Simulation summary

dried a-SiO₂ with strained, exposed Si atoms and 1.4 free OH groups per nm², S atom (in C2H5S; bonded to C, and to Si of the surface; accepting an H bond from O) of reacted EtSH (split into C2H5S (on Si) and H (on O)), coverage 0.69 per nm² by r2SCAN ΔSCF on r2SCAN+rVV10 geometries (remark: not checked against measurements; one small patch, and a learned potential made the glass; the surface is metastable, as it has a lower form; other products may be lower) => core-level S 2p3/2 binding-energy shift (relative to S bonded to H and C in gaseous EtSH) -0.95 eV, initial-state part of the S 2p3/2 shift (relative to S bonded to H and C in gaseous EtSH) 0.38 eV, final-state (screening) part of the S 2p3/2 shift (relative to S bonded to H and C in gaseous EtSH) -1.33 eV